Simulation summary

KAgReCl6 (space group P42/mmc) | DFT-r2SCAN | maximum on-site magnetic moment: 1.81 μB | magnetisation μ0M: 0.00 T | energy by which FM order is favored over the best competing order: -10 meV per magnetic atom
tetragonal NaFeS2 (space group I-42d, no. 122) | DFT-HSE06 | maximum on-site magnetic moment: 3.72 μB | magnetisation μ0M: 0.00 T | energy by which FM order is favored over the best competing order: -355 meV per magnetic atom
VFeSb (space group Cmcm) | DFT-r2SCAN | maximum on-site magnetic moment: 2.40 μB | magnetisation μ0M: 0.00 T | magnitude of the spin polarization at the Fermi level: 0.0 % | energy by which FM order is favored over the best competing order: -85 meV per magnetic atom
orthorhombic La2GaGe2 (space group Amm2, no. 38) | DFT-r2SCAN | maximum on-site magnetic moment: 0.16 μB | magnetisation μ0M: 0.05 T | magnitude of the spin polarization at the Fermi level: 10 % | energy by which FM order is favored over the best competing order: 0.0 meV per magnetic atom